Calculated properties

compound; space group; case; theory; remark; surface energy γ [J m⁻²]
Hf3GaN; No. 63; (130)-oriented surface; r²SCAN; -; 1.88
Fe7Ir; No. 229; (321)-oriented surface; r²SCAN; -; 2.67
Hf2Nb2C3; No. 12; (101)-oriented surface; r²SCAN; -; 2.22
Pb3O4; Pbam; (120) surface; r²SCAN; -; 0.36
Pb15VS48; No. 1; (1-10)-oriented surface; r²SCAN+rVV10; perhaps lowered by a distortion; 0.34
alpha-lithium aluminum hexahydride; -; (11-20)-oriented surface, alternate slab termination; r²SCAN; may be polar; 0.96
Mg2CdTe3; No. 36; (010)-oriented surface; r²SCAN; -; 0.31
Ta18PtGe11; No. 5; (110)-oriented surface; r²SCAN; -; 1.81
CuSc8Al7F48; No. 2; (110)-oriented surface; r²SCAN; -; 0.80
AgFeV2O7; No. 2; (010)-oriented surface; r²SCAN+U; -; 0.39
MgZn3S4; No. 215; (100)-oriented surface; r²SCAN; -; 0.75
Ta3Nb2Ge4; No. 14; (110)-oriented surface; r²SCAN; -; 1.73
Cu2BeGeTe4; No. 121; (102)-oriented surface; r²SCAN+rVV10; -; 0.55
L12 titanium trialuminide; No. 221; (111)-oriented surface; r²SCAN; -; 1.07
Mg3CdSe4; No. 31; (100)-oriented surface; r²SCAN; -; 0.46
Nd2Ta2O7Cl2; C2/m; (100) surface; r²SCAN; -; 0.76
cubic ruthenium tetroxide; -; (100)-oriented surface; r²SCAN+rVV10; -; 0.18
Ag2ZnGeTe4; No. 121; (001)-oriented surface; r²SCAN; -; 0.27
GdMnB4; Pbam; (041) surface; r²SCAN; -; 2.18
Ti2Co3Sn; No. 164; (10-10)-oriented surface; r²SCAN; -; 2.37
Pt2Ge3; No. 62; (201)-oriented surface; r²SCAN; -; 1.15
silicon monoselenide (SiSe); No. 14; (100)-oriented surface; r²SCAN; -; 0.04
Ni7PtSi8; No. 2; (02-1)-oriented surface, NSP calculation; r²SCAN; -; 1.86
Mo2NiP; No. 12; (100)-oriented surface, NSP calculation; r²SCAN; -; 2.44
AgCuCdSnSe4; I-4; (123) surface; r²SCAN; -; 0.43
ThPdGa5; P4/mmm; (113) surface; r²SCAN; -; 0.94
Ti4SiN2; Cmcm; (130) surface; r²SCAN; -; 1.69
LaBi; Fm-3m; (100) surface; r²SCAN; -; 0.51
Mg3ZnS4; No. 31; (230)-oriented surface; r²SCAN; -; 0.59
YHgCd2; No. 63; (041)-oriented surface; r²SCAN; -; 0.85
Mg2SnGeN4; No. 31; (010)-oriented surface; r²SCAN; -; 1.36
Zn16PbSi16Sb31; No. 5; (001)-oriented surface; r²SCAN; -; 0.66